Simulation summary

disilicon dinitride oxide (Si2N2O), struck N lattice atom, sinoite phase, lattice parameters c < b < a, knock-on atom bound to 3 Si, supercell of 200 atoms at 0 K, launched with 17.2 eV in the [-0.36 -1 0.1] direction, 69° from head-on toward a bonded neighbour, O atom 4.1 Å ahead and 0.2 Å off the launch line, single run
functional: r²SCAN molecular dynamics
recoil atom displacement after 25.71 fs: 2.57 Å
recoil atom displacement after 40.55 fs: 3.10 Å
recoil atom displacement after 60.74 fs: 3.10 Å
recoil atom displacement after 88.81 fs: 3.00 Å
recoil atom displacement after 130.91 fs: 3.70 Å
recoil atom displacement after 195.95 fs: 3.99 Å

BN (space group F-43m), Ti on B's site, net spin 1 μB at charge 0 and 2 μB at charge -1
functional: HISS
remark: this method missed its lab check
charge-state transition level (0/−) referenced to the VBM: 5.80 eV
charge-state transition level (0/−) under the CBM: 0.86 eV